First-principles data

a vacancy on the Si site near the interface of SiO2 on the polar faces of 4H-polytype SiC, model 3 (3.2 Å into the 4H-SiC from interface 1, the Si face, (0001), of 4H-SiC against SiO2, at a site bonded to 4 C) was studied in r2SCAN (remark: one site in one model; one charge is only metastable; the same calculation in HSE06 missed its lab check), where its Et − Ev (-3/-4), 4H-SiC equals 2.94 eV.